[Co(CHN4)(H2O)5]⁺(aq), octahedral, quartet, ligand bound by 1 ring N; ligand, in any protonation state: tetrazolate / ωB97M-V/SMD//B3LYP-D4 with no outer waters / highest occupied MO energy: -10.084 eV / LUMO eigenvalue (state may have diffuse character): 0.488 eV / implicit solvation energy: -386.7 kJ/mol / electric dipole moment with respect to the center of mass: 16.57 D
[Ag(C3H2O4)(H2O)2]⁻ dissolved in water, roughly seesaw, singlet, ligand bound by 2 carboxyl O; ligand, in any protonation state: malonate / ωB97M-V/SMD//B3LYP-D4 with no outer waters / highest occupied MO energy: -9.254 eV / LUMO eigenvalue (state may have diffuse character): 0.484 eV / implicit solvation energy: -359.9 kJ/mol / electric dipole moment with respect to the center of mass: 17.24 D
aqueous [SiF4(H2O)2], octahedral, singlet / ωB97M-V/SMD//B3LYP-D4 with no outer waters / highest occupied MO energy: -12.655 eV / LUMO eigenvalue (state may have diffuse character): 0.641 eV / implicit solvation energy: -133.5 kJ/mol / μ: 11.39 D
[WO2(HPO4)(OH)(H2O)2]⁻ dissolved in water, distorted octahedral, singlet, ligand bound by 1 phosphoryl O, protonated at phosphoryl O; ligand, in any protonation state: phosphate / ωB97M-V/SMD//B3LYP-D4 with no outer waters / highest occupied MO energy: -10.316 eV / LUMO eigenvalue (state may have diffuse character): 0.760 eV / implicit solvation energy: -352.7 kJ/mol / electric dipole moment with respect to the center of mass: 14.35 D
[Mn(C2H8N2)(H2O)4]²⁺(aq), octahedral, sextet, ligand bound by 2 amine N; ligand, in any protonation state: ethylenediamine / ωB97M-V/SMD//B3LYP-D4 with no outer waters / highest occupied MO energy: -8.890 eV / LUMO eigenvalue (state may have diffuse character): 0.456 eV / implicit solvation energy: -824.2 kJ/mol / electric dipole moment with respect to the center of mass: 2.41 D
[AlBr(H2O)5]²⁺(aq), octahedral coordination, spin singlet / ωB97M-V/SMD//B3LYP-D4 with no outer waters / highest occupied MO energy: -9.979 eV / LUMO eigenvalue (state may have diffuse character): 0.208 eV / implicit solvation energy: -998.1 kJ/mol / electric dipole moment with respect to the center of mass: 17.97 D
C8H4O4 dianion in water, singlet; ligand, in any protonation state: phthalate / ωB97M-V/SMD//B3LYP-D4 with no outer waters / highest occupied MO energy: -8.774 eV / LUMO eigenvalue (state may have diffuse character): 1.105 eV / implicit solvation energy: -867.9 kJ/mol / electric dipole moment with respect to the center of mass: 17.43 D
[Fe(OH)(H2O)5]²⁺(aq), octahedral, S = 5/2 / ωB97M-V/SMD//B3LYP-D4 with no outer waters / highest occupied MO energy: -11.289 eV / LUMO eigenvalue (state may have diffuse character): -1.520 eV / implicit solvation energy: -934.3 kJ/mol / electric dipole moment with respect to the center of mass: 4.83 D
[Ru(H2PO4)2(H2O)4]⁺(aq), octahedral, doublet, ligand bound by 2 phosphoryl O, protonated at phosphoryl O ×4; ligand, in any protonation state: phosphate / ωB97M-V/SMD//B3LYP-D4 with no outer waters / highest occupied MO energy: -9.781 eV / LUMO eigenvalue (state may have diffuse character): -1.173 eV / implicit solvation energy: -400.6 kJ/mol / electric dipole moment with respect to the center of mass: 15.93 D
aqueous species Ru(CH4N2S)(H2O)5³⁺, octahedral, doublet, ligand bound by 1 S; ligand, in any protonation state: thiourea / ωB97M-V/SMD//B3LYP-D4 with no outer waters / highest occupied MO energy: -9.755 eV / LUMO eigenvalue (state may have diffuse character): -2.004 eV / implicit solvation energy: -1795.3 kJ/mol / electric dipole moment with respect to the center of mass: 6.59 D
[Cu(NH2OH)(H2O)3]⁺(aq), roughly seesaw, singlet, ligand bound by 1 amine N, protonated at O on N; ligand, in any protonation state: hydroxylamine / ωB97M-V/SMD//B3LYP-D4 with no outer waters / highest occupied MO energy: -8.624 eV / LUMO eigenvalue (state may have diffuse character): 0.515 eV / implicit solvation energy: -278.6 kJ/mol / electric dipole moment with respect to the center of mass: 4.21 D
[Sc(HO2)(OH)(H2O)4]⁺(aq), distorted pentagonal bipyramidal, singlet, ligand bound by 1 O and 1 OH, protonated at coordinated O; ligand, in any protonation state: peroxide / ωB97M-V/SMD//B3LYP-D4 with no outer waters / highest occupied MO energy: -10.192 eV / LUMO eigenvalue (state may have diffuse character): 0.431 eV / implicit solvation energy: -449.7 kJ/mol / electric dipole moment with respect to the center of mass: 18.62 D
[VOF5]3− in water, oct., spin mult. 2 / ωB97M-V/SMD//B3LYP-D4 with no outer waters / highest occupied MO energy: -8.397 eV / LUMO eigenvalue (state may have diffuse character): 1.174 eV / implicit solvation energy: -1937.4 kJ/mol / electric dipole moment with respect to the center of mass: 0.85 D
aqueous species In(C10H8N2)(H2O)4³⁺, octahedral, singlet, ligand bound by 2 ring N; ligand, in any protonation state: 2,2′-bipyridine / ωB97M-V/SMD//B3LYP-D4 with no outer waters / highest occupied MO energy: -9.586 eV / LUMO eigenvalue (state may have diffuse character): -0.726 eV / implicit solvation energy: -1658.0 kJ/mol / electric dipole moment with respect to the center of mass: 14.54 D
[Co(H3SiO4)2(H2O)4](aq), octahedral, quartet, ligand bound by 2 O, protonated at O ×6; ligand, in any protonation state: silicate / ωB97M-V/SMD//B3LYP-D4 with no outer waters / highest occupied MO energy: -9.441 eV / LUMO eigenvalue (state may have diffuse character): 0.449 eV / implicit solvation energy: -226.1 kJ/mol / μ: 14.62 D
[Ge(C6H4O2)2(H2O)2](aq), octahedral, singlet, ligand bound by 4 phenolic O; ligand, in any protonation state: catecholate / ωB97M-V/SMD//B3LYP-D4 with no outer waters / highest occupied MO energy: -8.054 eV / LUMO eigenvalue (state may have diffuse character): 0.581 eV / implicit solvation energy: -163.7 kJ/mol / μ: 13.48 D
aqueous [InF(H2O)5]²⁺, octahedral, singlet / ωB97M-V/SMD//B3LYP-D4 with no outer waters / highest occupied MO energy: -12.673 eV / LUMO eigenvalue (state may have diffuse character): -0.141 eV / implicit solvation energy: -1061.4 kJ/mol / electric dipole moment with respect to the center of mass: 15.17 D
[CrO(O2)2(OH)]⁻ dissolved in water, roughly pentagonal pyramidal, singlet, ligand bound by 4 O; ligand, in any protonation state: peroxide / ωB97M-V/SMD//B3LYP-D4 with no outer waters / highest occupied MO energy: -9.480 eV / LUMO eigenvalue (state may have diffuse character): -0.487 eV / implicit solvation energy: -242.6 kJ/mol / electric dipole moment with respect to the center of mass: 2.14 D
[RuF2(OH)(H2O)3](aq), oct., spin mult. 2 / ωB97M-V/SMD//B3LYP-D4 with no outer waters / highest occupied MO energy: -8.640 eV / LUMO eigenvalue (state may have diffuse character): 0.220 eV / implicit solvation energy: -220.9 kJ/mol / μ: 11.32 D
HPO4 dianion in water, singlet, protonated at phosphoryl O; ligand, in any protonation state: phosphate / ωB97M-V/SMD//B3LYP-D4 with no outer waters / highest occupied MO energy: -8.876 eV / LUMO eigenvalue (state may have diffuse character): 1.120 eV / implicit solvation energy: -1017.7 kJ/mol / electric dipole moment with respect to the center of mass: 5.08 D
[TeF4(H2O)](aq), distorted square pyramidal, S = 0 / ωB97M-V/SMD//B3LYP-D4 with no outer waters / highest occupied MO energy: -11.383 eV / LUMO eigenvalue (state may have diffuse character): 0.107 eV / implicit solvation energy: -114.0 kJ/mol / μ: 9.78 D
[ZrCl3(OH)2(H2O)]⁻ dissolved in water, octahedral coordination, spin singlet / ωB97M-V/SMD//B3LYP-D4 with no outer waters / highest occupied MO energy: -9.626 eV / LUMO eigenvalue (state may have diffuse character): 0.581 eV / implicit solvation energy: -260.1 kJ/mol / electric dipole moment with respect to the center of mass: 5.88 D
aqueous C5H5N, singlet; ligand, in any protonation state: pyridine / ωB97M-V/SMD//B3LYP-D4 with no outer waters / highest occupied MO energy: -9.622 eV / LUMO eigenvalue (state may have diffuse character): 1.202 eV / implicit solvation energy: -19.4 kJ/mol / μ: 3.32 D
[Ga(H3SiO4)(H2O)5]²⁺(aq), octahedral, singlet, ligand bound by 1 O, protonated at O ×3; ligand, in any protonation state: silicate / ωB97M-V/SMD//B3LYP-D4 with no outer waters / highest occupied MO energy: -11.667 eV / LUMO eigenvalue (state may have diffuse character): 0.185 eV / implicit solvation energy: -963.3 kJ/mol / electric dipole moment with respect to the center of mass: 16.50 D
aqueous [Sr(HPO4)(H2O)7], square antiprismatic, singlet, ligand bound by 1 phosphoryl O, protonated at phosphoryl O; ligand, in any protonation state: phosphate / ωB97M-V/SMD//B3LYP-D4 with no outer waters / highest occupied MO energy: -9.584 eV / LUMO eigenvalue (state may have diffuse character): 0.394 eV / implicit solvation energy: -311.8 kJ/mol / μ: 27.15 D
aqueous [B(H3SiO4)(OH)2], trigonal planar, singlet, ligand bound by 1 O, protonated at O ×3; ligand, in any protonation state: silicate / ωB97M-V/SMD//B3LYP-D4 with no outer waters / highest occupied MO energy: -11.567 eV / LUMO eigenvalue (state may have diffuse character): 0.490 eV / implicit solvation energy: -81.9 kJ/mol / μ: 1.95 D
[VOF3(OH)(H2O)]⁻ dissolved in water, S = 0 state in a distorted octahedral environment / ωB97M-V/SMD//B3LYP-D4 with no outer waters / highest occupied MO energy: -11.104 eV / LUMO eigenvalue (state may have diffuse character): -0.552 eV / implicit solvation energy: -279.5 kJ/mol / electric dipole moment with respect to the center of mass: 6.41 D
C4H5NO4 dianion in water, singlet; ligand, in any protonation state: L-aspartate / ωB97M-V/SMD//B3LYP-D4 with no outer waters / highest occupied MO energy: -8.941 eV / LUMO eigenvalue (state may have diffuse character): 1.129 eV / implicit solvation energy: -837.8 kJ/mol / electric dipole moment with respect to the center of mass: 2.37 D
aqueous [SbF5(OH)]⁻, octahedral, singlet / ωB97M-V/SMD//B3LYP-D4 with no outer waters / highest occupied MO energy: -11.929 eV / LUMO eigenvalue (state may have diffuse character): -0.107 eV / implicit solvation energy: -220.4 kJ/mol / electric dipole moment with respect to the center of mass: 3.41 D
[SbCl2(OH)3]²⁻(aq), roughly square pyramidal, singlet / ωB97M-V/SMD//B3LYP-D4 with no outer waters / highest occupied MO energy: -8.512 eV / LUMO eigenvalue (state may have diffuse character): 0.948 eV / implicit solvation energy: -743.8 kJ/mol / electric dipole moment with respect to the center of mass: 4.92 D
[MnF(OH)(H2O)4]⁺(aq), octahedrally coordinated, four unpaired electrons, S = 2 / ωB97M-V/SMD//B3LYP-D4 with no outer waters / highest occupied MO energy: -10.795 eV / LUMO eigenvalue (state may have diffuse character): -0.901 eV / implicit solvation energy: -338.4 kJ/mol / electric dipole moment with respect to the center of mass: 4.56 D
[Ge(C6H4O2)(OH)2(H2O)](aq), trigonal bipyramidal, singlet, ligand bound by 2 phenolic O; ligand, in any protonation state: catecholate / ωB97M-V/SMD//B3LYP-D4 with no outer waters / highest occupied MO energy: -8.128 eV / LUMO eigenvalue (state may have diffuse character): 0.536 eV / implicit solvation energy: -91.2 kJ/mol / μ: 3.93 D